First-principles data

According to r2SCAN, TiAu4In [Pmmm] has a volume per atom of 17.9 Å³/atom.
According to r2SCAN, BaSrSn [F-43m] has a volume per atom of 46.5 Å³/atom.